DFT results

According to r2SCAN ΔSCF on r2SCAN+rVV10 geometries, a C atom (in C10H10O3Sc; bonded to H, O and 2 C; one of 2 alike) of the adsorbed product of the step O-Sc(C5H5)2* + O3 → O-Sc(C5H5)(C5H5O3)* (earlier: ScCp3 binds at O-H and loses Cp as CpH) on (101)-oriented α-cristobalite SiO$_2$ with a single-silanol surface concentration of 4.9 × 10¹⁴ cm⁻² (coverage = 0.61/nm2) (remark: not checked against measurements; the product may have lower forms) has a core-level C 1s binding-energy shift (relative to C bonded to H, 2 C and Sc in gaseous ScCp3) of 2.06 eV, an initial-state part of the C 1s shift (relative to C bonded to H, 2 C and Sc in gaseous ScCp3) of 2.22 eV and a final-state (screening) part of the C 1s shift (relative to C bonded to H, 2 C and Sc in gaseous ScCp3) of -0.16 eV.
According to HSE06 hybrid DFT, the gallium-platinum pair (Ga$_{\mathrm{Si}}$–Pt$_{\mathrm{Si}}$) in diamond cubic silicon (charge 0, spin 1/2, about Cs symmetry, nucleus: Ga with 3 Si at 2.39 to 2.41 Å and 1 Pt at 2.50 Å, part of the defect, 2.5 Å from the atom with the most spin) has a Voronoi spin population of the atom of 0.016 electrons, a site-projected net spin of s character (PAW sphere) of -0.003 electrons, a p-orbital spin population in the atom's PAW sphere of 0.005 electrons and an integrated d spin density inside the atomic PAW sphere of 0.011 electrons.
At the HSE06 + one-dimensional multiphonon theory level, the lanthanum-copper pair (La$_{\mathrm{Hf}}$–Cu$_{\mathrm{i}}$) in m-hafnium oxide (overall spin moment 0 μB when the defect charge is 0, 1 μB when it is -1, metastable arrangement when it is 0) (remark: one charge is never the lowest (negative U); from an extrapolated curve; such values missed their lab check badly, and real capture can be far faster) shows an electron-capture cross section of the 0 charge state at 300 K, direct multiphonon process of 8.4e-15 cm², an electron-capture cross section of the 0 charge state at 150 K, direct multiphonon process of 6.7e-15 cm², a nonradiative electron capture coefficient at 300 K, direct multiphonon emission, for a center initially in charge state 0 of 7.9e-08 cm³/s and an apparent activation energy for thermally activated electron capture, from σ$_n$(T) near 300 K, capture at charge 0 of 0.01 eV.
According to PBEsol ΔSCF on r2SCAN+rVV10 geometries, a Cl atom (in Cl2MoO2; bonded to Mo; one of 2 alike) of reacted MoO2Cl2 (inserted into a surface Ge-Ge bond) on (2×1)-reconstructed Ge(100) surface with each dimer atom capped by one H (coverage = 0.78/nm2) (remark: not checked against measurements; other products may be lower; less sure, as electrons probably drifted into a level that the hole pulls down) has a Cl 2p3/2 binding energy shift relative to Cl bonded to Mo in gas-phase MoO$_2$Cl$_2$ of -3.68 eV.